Calculations on an O atom (bonded to 1 In and 2 Ga; 3.46 Å from the defect) at interstitial H (charge +1; as a hydroxyl; nearest metals Ga at 2.4 Å, Ga at 2.4 Å, In at 2.8 Å, In at 2.9 Å and Ga at 3.0 Å) in amorphous In-Ga oxide (In:Ga = 1:1) with r2SCAN (remark: such values missed their lab check; a learned potential made the glass; includes a lasting rearrangement of the glass) yield a C_Q(¹⁷O) of 6.43 MHz and a quadrupolar asymmetry parameter η_Q of 0.22.
Calculations on an O atom (bonded to 1 Ga and 2 Zn; 3.80 Å from the defect) at interstitial H (charge +1; as a hydroxyl; nearest metals In at 2.7 Å, In at 2.8 Å, Zn at 2.9 Å, Zn at 2.9 Å and Ga at 3.1 Å) in amorphous In-Ga-Zn oxide (In:Ga:Zn = 1:1:2) with LAK on r2SCAN geometries (remark: such values missed their lab check; a learned potential made the glass) yield a C_Q(¹⁷O) of 2.71 MHz.
Calculations on an O atom (bonded to 3 In and 1 Ga; 2.63 Å from the defect) at an O vacancy (charge +2; the missing O was bonded to 3 In and 1 Ga; nearest metals In at 2.2 Å, In at 2.3 Å, Ga at 2.4 Å, In at 2.5 Å and In at 3.3 Å) in amorphous 2:1:1 indium-gallium-zinc oxide with r2SCAN (remark: such values missed their lab check; a learned potential made the glass) yield a C_Q(¹⁷O) of -2.85 MHz and a quadrupolar asymmetry parameter η_Q of 0.83.
With r2SCAN, we obtain for an O atom (bonded to 3 Ga; 3.32 Å from the defect) at an O vacancy (charge 0; the missing O was bonded to 1 Ga and 3 Zn; nearest metals Zn at 1.7 Å, Zn at 1.8 Å, Zn at 1.9 Å, Ga at 3.0 Å and Zn at 3.2 Å) in amorphous Ga-Zn mixed oxide with a molar Ga-to-Zn ratio of 1:2 (remark: such values missed their lab check; a learned potential made the glass; includes a lasting rearrangement of the glass) a C_Q(¹⁷O) of 5.98 MHz and a quadrupolar asymmetry parameter η_Q of 0.28.